Q: What does rev-vdW-DF2 give for the reaction Ru(Me-amd)2(CO)2* → Ru(CH3NC(CH2)NCH3)(Me-amd)(CO)2* + H* on Ru(10-11) (Me-amd: N,N'-dimethylacetamidinate)?
A: The C-H distance in the transition state (breaking bond) is 1.40 Å, the magnitude of the transition state's imaginary frequency (rigid slab) is 710 cm-1, the net Bader charge on the adsorbate in the transition state is -1.15 e and the zero-point correction to the forward barrier is -0.14 eV.

Task: estimate the rev-vdW-DF2 result for cyclo[CH(O)CHCHCHCHCH]_ad + O_ad → cyclo[CCHCH(O)CHCHCH]_ad + OH_ad on the (111) surface of Ir.
Answer: C-H distance in the transition state (breaking bond) 1.46 Å, H-O distance in the transition state (forming bond) 1.26 Å, magnitude of the transition state's imaginary frequency (rigid slab) 1661 cm-1, net Bader charge on the adsorbate in the transition state -1.21 e and zero-point correction to the forward barrier -0.18 eV